S4 V1 W1 [C2/m], 2D sheet, 4 layers / PBE+rVV10L / mean density of states in a window of roughly ±0.2 eV centred on EF: 0.493 states/eV per atom
(1 0 0)-oriented rutile-type WO2 surface, 7.5 Å film / revPBE / mean density of states in a window of roughly ±0.2 eV centred on EF: 0.407 states/eV per atom
(1 0 0)-oriented Au1 Bi1 Cu1 surface [P4/nmm], 10.5 Å film / GGA-PBEsol / mean density of states in a window of roughly ±0.2 eV centred on EF: 0.366 states/eV per atom
Co [Fm-3m], (111) surface, 4.0 Å film / GGA-PBEsol / mean density of states in a window of roughly ±0.2 eV centred on EF: 0.773 states/eV per atom / spin polarisation near the Fermi level: -58.20 % / largest atomic spin magnetic moment: 1.662 μ_B